Computed values

formula, space group, system, theory, remark, result
SrHfP2, R3m, "(11-20) surface, 11.5 Å film", DFT-HSE06, -, VBM depth below vacuum 3.59 eV
AlSCl, P2₁/m, "neutral chlorine vacancy (V_Cl), 48-atom supercell, referenced to the pure elements", HSE06+D3(BJ), doubtful: it includes the strain energy of another functional's geometry, E_form 3.88 eV
MnGa₂S₂Se₂, C2, -, DFT-PBEsol, -, calculated largest E_g near the Fermi energy 0.708 eV; calculated energy separation between the highest filled and lowest empty states 0.708 eV
NiAs-type PtSn, -, "tungsten on the platinum site (W_Pt), 1 out of 16", DFT-HSE06, doubtful: it includes the strain energy of another functional's geometry, substitutional energy 3.86 eV
YTi₂Ga₂, I4/mmm, -, DFT-HSE06, -, mean density of states in a window of roughly ±0.2 eV centred on E_F 0.549 states/eV per atom; spin polarization near the Fermi level 5.66 %; maximum atom-resolved spin moment 1.009 μB
Mo4As5P, Cm, -, DFT-HSE06, -, E_f -0.38 eV per atom
TaWMo2C4, P3m1, "(11-20) surface, 5.8 Å film", DFT-HSE06, -, calculated band gap 0.00 eV
SrHgPb, P6₃mc, "(11-20) slab, d_slab = 5.0 Å", rev-vdW-DF2, doubtful: it includes the strain energy of another functional's geometry, surface formation energy 0.69 J m-2